| Crystal | Symmetry | Case | Functional | Remark | Result |
|---|---|---|---|---|---|
| SiH3N(CH3)2* → SiH2N(CH3)2* + H* on Si-terminated C54-TiSi2(111) with preadsorbed CH3CH(CH3)O at 4.4 nm⁻² | - | 1.36 nm² of surface per periodic cell | optB88-vdW//rev-vdW-DF2 | the same calculation in rev-vdW-DF2 missed its lab check on clean surfaces' barriers; the layer has a lower arrangement that the search missed; the surface itself rearranges; counts from the reactant's rearranged layer; the top may be too high, as its layer is in a higher form than the reactant's; the search may have missed a lower arrangement of the layer | saddle-point energy with respect to the gaseous reactant 1.28 eV |
| NF3/Si0.5Ge0.5(100) with OH bonded to the dimer Si and H bonded to the dimer Ge, alternating from side to side along the row | - | not dissociated, surface concentration 0.82E14 cm-2 | ωB97M-V//r2SCAN+rVV10 | not checked against measurements; one random arrangement of the alloy; at best metastable, as a reacted form is lower in r2SCAN+rVV10 | E_ads (negative for stable adsorption) -0.22 eV |
| a free-standing (101) film of 8 cation layers cut from polar orthorhombic (Pca21) Hf0.5Zr0.5O2 | - | polar axis c, Hf and Zr in alternate planes, with 1 NH3 taken up on each face per 37 Å² cell | PBEsol on r2SCAN+rVV10 geometries | not checked against measurements; includes the effect of the field from its faces' net charge; the bare film is only metastable; it may have no barrier to the lower form; only metastable | ΔE_ads per NH3 vs. the bare slab (exothermic if negative) -1.541 eV |
| silicon (100) surface (2×1) whose dimers each carry one hydrogen atom and one NH2 group, with all the groups on the same side of the row | - | C atom (bonded to 3 H and C; one of 2 alike) of intact adsorbed AlMe2(OiPr), at a coverage of 0.85/nm² | PBEsol ΔSCF on r2SCAN+rVV10 geometries | not checked against measurements | shift in carbon 1s binding energy from that of carbon bonded to 3 H and one C in gaseous dimethylaluminium isopropoxide -1.54 eV |
| SiO2 on pseudomorphic Si0.5Ge0.5(001) with the in-plane lattice constant of Si | - | Si dangling bond (backed by two Si and one Ge, a centre of the Pb family) with added H near the interface, 0.9 Å deep in Si0.5Ge0.5, measured from interface 1 | HSE | one site in one model; a lower structure may be missing; this method missed its lab check | binding energy of H relative to an interstitial H 8.4 Å into the Si0.5Ge0.5, E_F at the VBM of Si0.5Ge0.5 (positive = bound) 2.48 eV; binding energy (bound if positive) versus interstitial H at a depth of 8.4 Å in Si0.5Ge0.5, Fermi energy at mid-gap of Si0.5Ge0.5 2.52 eV; dissociation energy to interstitial H 8.4 Å inside the Si0.5Ge0.5, Fermi level at the bottom of the Si0.5Ge0.5 conduction band 1.78 eV |
| amorphous In-Zn oxide (In:Zn = 1:1) | - | In atom (bonded to 4 O and 1 H; to 5 O without the defect; 1.82 Å from the defect) at an O vacancy holding one H (charge +1; as H on metal; the missing O was bonded to 1 In and 2 Zn; nearest metals Zn at 1.8 Å, In at 2.1 Å, Zn at 2.4 Å, Zn at 3.4 Å and Zn at 3.5 Å) | HSE06 on r2SCAN geometries | such values missed their lab check, which had only other elements; a learned potential made the glass; the structure isn't a minimum in HSE06 | ¹¹⁵In NMR quadrupolar coupling parameter C_Q 292 MHz |
| N/Cu(100) adlayer | - | θ_N = 5.1 atoms/nm² | BEEF-vdW on rescaled rev-vdW-DF2 geometries | the same calculation in rev-vdW-DF2 missed its lab check on pure metals; metastable, as a structure with two adatoms bonded lies lower | average adsorption energy per N atom relative to NH3(g) − 3/2 H2(g), negative if exothermic 1.57 eV |
| (101)-oriented alpha-cristobalite SiO2 with a silanol number of 4.9 OH/nm2 (all single silanols) | - | reaction Zr-O-H* + LaCp3 → Zr-O-La(C5H5)2* + CpH (next cycle's ligand exchange; following O-H* + ZrCl4 → O-ZrCl3* + HCl and then O-ZrCl3* + H2O → O-ZrCl2(OH)* + HCl and then O-ZrCl2(OH)* + H2O → O-ZrCl(OH)2* + HCl and then O-ZrCl(OH)2* + H2O → O-Zr(OH)3* + HCl; the grafted Zr is bonded to one O and one OH of the surface), calculated in a cell of 1.63 square nanometers | r2SCAN+rVV10 | - | ε_HOMO of the starting slab relative to the vacuum level -7.67 eV; position of the initial slab's lowest empty electronic state relative to E_vac -1.26 eV; change in outward electric dipole moment per cell on forming the activated complex from the unreacted surface -0.07 e Å |
| zinc blende gallium phosphide | F-43m, cubic | pair made of a vacant phosphorus site and a magnesium-for-gallium substitution, charge -2, atom: Mg with 3 P at 2.52 to 2.62 Å and 1 Ga at 2.87 Å, part of the defect | HSE06 ΔSCF on r2SCAN geometries | such values missed their lab check, which had only other elements; one k-point can split like atoms by about 0.3 eV; the frozen core may make Mg's shifts 10 to 20% too large | Mg 2p BE shift referenced to the magnesium-on-gallium defect with charge -1 0.51 eV |
| aqueous-phase reaction of HF2⁻ with Ge(OH)2F-GeH3 (Ge cluster model) that breaks the Ge-Ge bond | - | with 3 extra explicit water molecules and 1 M etchant, via an associative route | ωB97M-V/SMD//B3LYP-D4 | this method missed its lab check; B3LYP-D4 and ωB97M-V disagree, so the saddle may be misplaced; ωB97M-V's barriers for Ge and SiGe are far above those from measured etch rates | free energy of activation ΔG_act (25 °C, max. rise from reactants or any prior minimum) 132.4 kJ/mol; log10 of the Eyring rate constant per bond (s⁻¹) at 25 °C and 1 M etchant -10.4; log_10 of the per-bond second-order Eyring rate constant (M⁻¹ s⁻¹) at 25 °C in the dilute limit -10.4 |
| clean monoclinic ZrO2(-111) surface | - | surface Zr atom (bonded to 6 O, and to P of the adsorbate; 1.1 Å below the adsorbate-free surface's top heavy atom) beside intact adsorbed PH3, at a coverage of 0.75/nm² | r2SCAN ΔSCF on r2SCAN+rVV10 geometries | its lab check passed, but had no case like this; less sure for a transition metal in a compound | Zr 3d5/2 relative binding energy (substrate line set to zero) 0.12 eV; ΔBE_initial(Zr 3d5/2) vs. substrate peak 0.13 eV; Zr 3d5/2 XPS shift due to final-state effects, measured from the substrate's own peak -0.01 eV |
| the reaction CoCp2(g) → Co(s) + 5/3 C6H6(g) | - | - | r2SCAN+rVV10//rev-vdW-DF2 | this method missed its lab check, putting depositions too far uphill | electronic energy of reaction -1.68 eV; free energy change of the reaction at 200 °C, 1 bar of each gas -1.95 eV; free energy change of the reaction at 300 °C, 1 bar of each gas -2.01 eV; free energy change of the reaction at 400 °C, 1 bar of each gas -2.07 eV |
| 4H-SiC(11-20) surface covered with nitrided SiO2 | - | N atom (bonded to 1 H at 1.03 Å and 3 Si at 1.84 to 1.90 Å; bonded to the added H; 0.8 Å into the 4H-SiC from the interface) at interstitial H (charge +1; 0.1 Å into the amorphous SiO2 from the interface) in a stack | PBEsol ΔSCF on HSE06 geometries | atoms' shifts narrowly missed their lab check; one small model of the interface | N 1s BE (vs. 4H-SiC VBM, calibrated to one measured line) 399.47 eV |
| gaseous RuBr2(CO)2 | - | name: dibromodicarbonylruthenium | binary-encounter-Bethe (BEB) theory on G0W0 levels//ωB97X-D3(BJ) | not checked against measurements | peak electron-impact total ionization cross section (TICS) 19.6 Å²; electron energy E_max at peak ionization cross section 72 eV |
| the reaction NH3* → NH2* + H* on Ru/Si-terminated CsCl-type RuSi(110) precovered with 6.2 N per nm² | - | 0.97 nm² cell | RPBE//rev-vdW-DF2 | the surface itself rearranges; an adsorbed state may be short-lived | reverse activation energy relative to the separately adsorbed products 0.70 eV |
| amorphous gallium zinc oxide with an atomic Ga:Zn ratio of 1:5 | - | O atom (bonded to 1 Ga and 3 Zn; 3.52 Å from the defect) at an O vacancy (charge +2; the missing O was bonded to 4 Zn; nearest metals Zn at 1.6 Å, Zn at 1.9 Å, Zn at 2.2 Å, Zn at 2.5 Å and Zn at 3.1 Å) | LAK on r2SCAN geometries | such values missed their lab check; a learned potential made the glass; includes a lasting rearrangement of the glass | oxygen-17 quadrupolar coupling C_Q -2.27 MHz |
| AlH2Br(ads) → AlHBr(ads) + H(ads) on Al-terminated D023-ZrAl3(110) | - | - | rev-vdW-DF2 | this method missed its lab check | activation energy from the adsorbed reactant 0.35 eV; saddle-point energy with respect to the gaseous reactant -1.85 eV |
| AlN(10-10) with one OH on each top Al and one H on each top N | - | etch step *NH + HF(g) → F (on 1 Al) + *NH-H (HF splitting its H-F bond), simulation cell with a 0.93 nm² cross-section parallel to the surface | transition-state theory on RPBE//r2SCAN+rVV10 | not checked against measurements; the surface is metastable, as it has a lower form | log10(rate/s⁻¹) per free site, from the gas at 1 Torr and 250 °C -13.8; log10(rate/s⁻¹) per free site, from the gas at 1 Torr and 600 °C -7.5; log10 k (k in s⁻¹) at 25 °C, starting from the adsorbed state -21.8; log10 k (k in s⁻¹) at 250 °C, starting from the adsorbed state -7.2; log10 k (k in s⁻¹) at 600 °C, starting from the adsorbed state 0.5 |
| XeF2 on freestanding 1L-WS2 | - | not dissociated, surface concentration 0.72E14 cm-2 | r2SCAN+rVV10 | not checked against measurements | E_ads (negative for stable adsorption) -0.27 eV |
| monoclinic hafnium oxide | - | pair made of a titanium-for-hafnium substitution and a magnesium-for-hafnium substitution, charge -1, spin 1/2, about C1 symmetry, nucleus: O with 3 Hf at 2.05 to 2.19 Å, 2.61 Å from the atom with the most spin | HSE | this charge is never the stable one | ¹⁷O HFC principal value A_ii (lowest in magnitude) -3.91 MHz; oxygen-17 hyperfine interaction tensor eigenvalue with the middle absolute value -4.36 MHz; largest-magnitude principal value of the ¹⁷O hyperfine tensor -39.4 MHz; core contribution to the ¹⁷O Fermi contact term 9.82 MHz |
| hydroxylated bixbyite Y2O3(111), with 3.1 bridging OH per nm² | - | N atom (in C6H18N3Ti; bonded to 2 C and Ti) of the adsorbed product of the step O-H* + Ti(NMe2)4 → O-Ti(NMe2)3* + HNMe2, coverage 0.52 per nm² | HSE06 ΔSCF on r2SCAN+rVV10 geometries | its lab check passed, but had no case like this; the product may have lower forms | binding energy E_b of the nitrogen 1s level with respect to the vacuum level of the surface without adsorbates (calibrated to one measured line) 402.43 eV |
| clean Rh(111) surface after uptake of 5.4 F atoms/nm² | - | simulation cell with a 0.75 nm² cross-section parallel to the surface | RPBE//r2SCAN+rVV10 | r2SCAN+rVV10 missed its lab check on level shifts; r2SCAN+rVV10's magnetism here may be an artefact | surface work function 5.96 eV; change in surface work function compared with the surface before modification 0.97 eV |
| C | Fd-3m | interstitial Fe, charge +2, no free-carrier scattering, 1e20 defects/cm³ | r2SCAN + T-matrix and Boltzmann transport | this method missed its lab check on dopants that give free carriers | k_L (T = 200 K) 559 W/m-K; k_L (T = 400 K) 306 W/m-K; k_L (T = 600 K) 286 W/m-K |
| O interstitial in an amorphous Ga-Zn mixed oxide (Ga:Zn = 1:1 by moles of metal) | - | site that relaxes to a peroxide ion in charge state 0, with one O bonded to two Ga at 1.92 and 1.93 Å and the second O to two Zn at 2.04 and 2.13 Å | HISS | a learned potential made the glass; not checked against measurements, and a related check on crystals missed; a single hole may be bound too weakly; one site in one model; may include the glass's own relaxation; a lower form of another sort isn't counted | (0/-1) charge transition level below the CBM 1.20 eV; (0/-1) charge transition level above the VBM 2.56 eV |
| near-interface O interstitial in the o-HfO2(100)/a-SiO2 stack | - | 0.1 Å into the orthorhombic HfO2 from interface 1, bonded to 4 Hf at charge +1, bonded to 3 Hf at charge -2 | r²SCAN | one site in one model; the defect moves or rebonds away from this site; the same calculation in HSE06 missed its lab check | trap energy above the o-HfO2 valence band maximum, +1/0 transition 0.82 eV |
| clean nickel (111) surface | - | ordered monolayer of the thiol C11H24OS (R-SH → RS* + ½ H2, R = 11-hydroxyundecyl), molecular coverage 3.85 nm⁻², 1 per periodic cell | BEEF-vdW on rev-vdW-DF2 geometries | this kind of calculation missed its lab check; such changes were mostly too negative | work function shift ΔΦ on coating -1.35 eV |
| a-InGaZnO (In:Ga:Zn = 1:3:6) | - | O atom (neighbours Ga at 1.84 Å (which has 4 O), Ga at 1.89 Å (4 O), Zn at 2.01 Å (5 O)), defect-free, melt-quenched sample 5, broadened by 1 eV, energy scale aligned to the experimental peak of ZnO | LAK with a full core hole on r2SCAN geometries | such values missed their lab check; a learned potential made the glass | O K-edge absorption onset at a cross section of 0.25 Mb 532.19 eV; center of gravity of the O K-edge absorption from 528 to 548 eV 538.54 eV; 1st peak energy in O K-XANES (of 3 peaks) 536.2 eV; O K-edge absorption peak energy (2nd of 3 peaks) 537.9 eV; O K-edge XAS peak energy E_peak (3rd of 3) 542.2 eV |
| amorphous Ga-Zn oxide (Ga:Zn = 5:1) | - | Ga atom (neighbours O at 1.84, 1.84 and 1.86 Å; nearest metal Ga at 2.70 Å; 1.93 Å from the defect) with the most spin in its sphere at an O vacancy holding one H (charge 0; as H on metal; the missing O was bonded to 3 Ga and 1 Zn; nearest metals Ga at 1.6 Å, Ga at 1.9 Å, Ga at 2.0 Å, Zn at 2.6 Å and Ga at 3.5 Å) | r²SCAN | not checked against measurements; a learned potential made the glass; this method's Ga and In couplings were 30 to 70% too small in two measured radicals; the isotropic part lacks core polarization; this form is never the stable one in HSE06 | isotropic ⁶⁹Ga hyperfine interaction A_iso 2061 MHz; smallest-magnitude ⁶⁹Ga A-tensor principal value 1984 MHz; principal value of A(⁶⁹Ga) with the second-largest magnitude 1988 MHz; ⁶⁹Ga hyperfine tensor eigenvalue of greatest magnitude 2210 MHz |
| 4H-silicon carbide | P63mc, hexagonal | pair made of the carbon self-interstitial and a phosphorus-for-silicon substitution, lowest-energy configuration for each charge state | HSE | not checked against measurements | minimum principal component of the elastic dipole tensor for q = 0 (positive = expansive) 1.7 eV; median of the three elastic dipole tensor eigenvalues for the defect with charge 0 (positive when the crystal tends to expand) 4.7 eV; highest principal component of the elastic dipole tensor, P_max (charge state 0, positive for expansion of the host) 35.3 eV |
| gas-phase dissociative electron attachment e⁻ + ZnMe(SiCl3) → ZnMe⁻ + SiCl3 | - | - | CCSD(T)//ωB97X-D3(BJ) | not checked against measurements | 0 K thermochemical limit for the reaction 2.34 eV |
| tetragonal strontium titanate | I4/mcm, tetragonal | mercury-for-titanium substitution, charge -1, spin 1/2, about C1 symmetry, nucleus: Hg with 6 O at 2.09 to 2.26 Å, part of the defect and with the most spin | HSE | this charge is never the stable one; some of the distortion may be the host's own; the isotropic part lacks core polarization | principal ¹⁹⁹Hg hyperfine coupling smallest in magnitude -1528 MHz; principal ¹⁹⁹Hg hyperfine coupling of middle magnitude -1566 MHz; ¹⁹⁹Hg hyperfine tensor eigenvalue of largest absolute value -2039 MHz |
| a-InGaZnO (In:Ga:Zn = 2:3:1) | - | O atom (bonded to 2 In, 1 Ga and 1 Zn; 3.34 Å from the defect) at an O vacancy (charge +2; the missing O was bonded to 1 In, 2 Ga and 1 Zn; nearest metals In at 2.0 Å, Ga at 2.0 Å, Zn at 2.2 Å, Ga at 2.4 Å and Ga at 3.4 Å) | HSE06 on r2SCAN geometries | such values missed their lab check; a learned potential made the glass; includes a lasting rearrangement of the glass | oxygen-17 quadrupolar coupling C_Q 5.05 MHz |